Computed values

According to DFT-r2SCAN, hexagonal Hf3Zr3MnSn2 in P-62m, #189 has a magnetic polarization J of 0.17 T and a spin polarisation at the Fermi level of 36 %.
At the DFT-r2SCAN level, SrMnCoP2 in I-4m2 shows a magnetic polarization J of 0.25 T and a spin polarisation at the Fermi level of 52 %.
According to DFT-r2SCAN, VMnAs in Amm2 has a magnetic polarization J of 0.061 T and a spin polarisation at the Fermi level of 9 %.
According to DFT-r2SCAN, rhombohedral Sc3Co2Ni7 in R-3m, #166 has a magnetic polarization J of 0.34 T and a spin polarisation at the Fermi level of -53 %.
According to DFT-r2SCAN, tetragonal ScZr2Si2 in P4/mbm, #127 has a magnetic polarization J of 0.10 T and a spin polarisation at the Fermi level of 13 %.
According to DFT-r2SCAN, CrMn5Co2 in I4/mmm has a magnetic polarization J of 1.05 T and a spin polarisation at the Fermi level of 5 %.
At the DFT-r2SCAN level, orthorhombic ScZn in Pnma, #62 shows a magnetic polarization J of 0.039 T and a spin polarisation at the Fermi level of 25 %.
At the DFT-r2SCAN level, tetragonal Fe6Ga2N in P4/mmm, #123 shows a magnetic polarization J of 0.62 T and a spin polarisation at the Fermi level of 11 %.